DFT results

With r2SCAN+rVV10, we obtain for Cs4S5 (Cm, no. 8) a crystallographic density Dx of 3.59 g/cc, an energy relative to competing phases of 42 meV/atom and a crystal binding energy relative to isolated atoms of 3.10 eV atom⁻¹.

With PBEsol, we obtain for HfO2: the (−111) surface of monoclinic HfO2 with 4 H added and 1 O removed, structure b19e5a an E − E_initial of -1.62 eV.

With r2SCAN, we obtain for a 2:1 CN:As mixed monolayer on the silicon face of cubic (3C) SiC(111) strained by −1% an ionisation energy of 9.85 eV and a χ of 8.21 eV.

With r²SCAN, we obtain for AlGa3Sr2 (P-6m2, no. 187) an E_form of -0.53 eV atom⁻¹.

With r2SCAN+rVV10, we obtain for Ca2PCl (C2/c, no. 15) an E_form of -1.98 eV atom⁻¹.

With r2SCAN+rVV10, we obtain for PbHgB2O6 (R-3, no. 148) an electron effective mass m* of 0.38 m_0.

Calculations on Ti2ON2 (Iba2, no. 45) with r²SCAN yield a mean atomic volume of 10.5 Å³/atom.

Calculations on SrBaP2O7 (P2_1, no. 4) with r2SCAN+rVV10 yield a crystallographic density Dx of 3.92 g/cc and a crystal binding energy relative to isolated atoms of 5.87 eV atom⁻¹.